Calculated properties

[r2SCAN with HSE06 band edges] Mg₆GeO₈ (space group Fm3̄m, #225), lithium-on-magnesium substitution (remark: further charges may be stable): number of unpaired electrons per defect of charge 0 = 1, number of unpaired electrons per defect of charge -1 = 0.00
[r2SCAN with HSE06 band edges] T-YTaO₄ (space group I4₁/a, #88), fluorine-on-oxygen substitution: number of unpaired electrons per defect of charge +1 = 0.00, number of unpaired electrons per defect of charge 0 = 1, number of unpaired electrons per defect of charge -1 = 0.00
[r2SCAN with HSE06 band edges] Mg2InPN4 (space group Pmn21), N vacancy, site 4b at 0.21 0.82 0.1: number of unpaired electrons per defect of charge +3 = 0.00, number of unpaired electrons per defect of charge +2 = 1, number of unpaired electrons per defect of charge +1 = 0.00, number of unpaired electrons per defect of charge 0 = 1, number of unpaired electrons per defect of charge -1 = 0.00
[r2SCAN with HSE06 band edges] Cu3VSe4 (space group P-43m), Si on V's site (remark: further charges may be stable): number of unpaired electrons per defect of charge 0 = 1, number of unpaired electrons per defect of charge -1 = 0.00
[r2SCAN with HSE06 band edges] AuAsOS (space group P2₁, #4), fluorine-on-oxygen substitution, site 2a at 0.08 -0.08 0.47: number of unpaired electrons per defect of charge +1 = 0.00, number of unpaired electrons per defect of charge 0 = 1, number of unpaired electrons per defect of charge -1 = 0.00
[r2SCAN with HSE06 band edges] Mg6ZrO8 (space group Fm-3m), F on O's site, site 24e at 0.24 0 0 (remark: further charges may be stable; The perfect crystal gains by a distortion that a defect or a carrier set off in another calculation, so it is probably unstable at 0 K, and these numbers are for the undistorted form): number of unpaired electrons per defect of charge +1 = 0.00, number of unpaired electrons per defect of charge 0 = 1
[r2SCAN+rVV10 with HSE06 band edges] CuAlTe₂ (space group I4̄2d, #122), tellurium self-interstitial: number of unpaired electrons per defect of charge +1 = 1, number of unpaired electrons per defect of charge 0 = 0.00, number of unpaired electrons per defect of charge -1 = 1, number of unpaired electrons per defect of charge -2 = 0.00
[r2SCAN with HSE06 band edges] BaY₂Si₂O₇F₂ (space group P1̄, #2), vacancy on the oxygen sublattice, site 2i at 0.29 0.55 0.64 (remark: further charges may be stable): number of unpaired electrons per defect of charge +2 = 0.00, number of unpaired electrons per defect of charge 0 = 0.00, number of unpaired electrons per defect of charge -1 = 1